First-principles data

Calculations on Hf_B defect in a freestanding h-BN monolayer with DFT-HSE06 yield a lowest-energy charge state for a mid-gap Fermi level of 0.00 e, a stable charge state, max. of 1 e and a most negative thermodynamically stable charge of 0.00 e.

With r2SCAN+rVV10, we obtain for Zr on S's site in free-standing monolayer 2H-WS2 a lowest-energy charge state for a mid-gap Fermi level of 0.00 e.

With r2SCAN+rVV10, we obtain for an Zn-for-Sn substitution with an adjacent S vacancy in isolated monolayer 1T-SnS₂ a lowest-energy charge state for a mid-gap Fermi level of 0.00 e.

With r2SCAN+rVV10, we obtain for S on As's site in free-standing monolayer arsenene (buckled honeycomb) a lowest-energy charge state for a mid-gap Fermi level of 0.00 e.

Calculations on isolated Pt adatom on an unsupported 1T-PtS₂ monolayer with r2SCAN+rVV10 yield a lowest-energy charge state for a mid-gap Fermi level of 0.00 e.

Calculations on an adatom of S on free-standing monolayer InSe with r2SCAN+rVV10 yield a lowest-energy charge state for a mid-gap Fermi level of 0.00 e.

With rev-vdW-DF2, we obtain for Ni_W+V_Se defect complex in free-standing 2H-WSe₂ single layer a lowest-energy charge state for a mid-gap Fermi level of 0.00 e.

Calculations on Fe replacing one Pd atom in isolated 1L pentagonal PdSe₂ with DFT-HSE06 yield a lowest-energy charge state for a mid-gap Fermi level of 0.00 e, a stable charge state, max. of 1 e and a most negative thermodynamically stable charge of 0.00 e.

Calculations on interstitial Si in alpha-SnO (P4/nmm) (with the pure elements as reservoirs) with r2SCAN+rVV10 with HSE06 band edges (remark: an unsure finite-size correction; a lower state may be missing; not checked against measurements) yield a defect charge state q (EF at midgap) of 2 e.